Calculated properties

HSE06 run on SrUON2 in Imma finished: theoretical direct band gap = 1.97 eV
r²SCAN run on Mg2Cd in I4/mmm finished: hyperbolic bandwidth = 0.00 eV, C* (CIE L*C*h) = 0.00, L* value = 96, CIELAB red–green component = 0.00, colour coordinate b* = 0.00, minimum ħω_p over polarizations = 8.21 eV
vdW-DF-cx run on tsumoite (bismuth monotelluride) finished: D_calc = 8.24 g/cm^3, E_compound − E_competing phases = 7 meV per atom, DOS at E_F = 0.02 per eV per atom; vs experimental value: density = 8.16 g/cm³ (tsumoite, natural mineral, directly measured)
rev-vdW-DF2 run on ThTe4 in I4/mmm finished: net magnetization = 0.00 μB/atom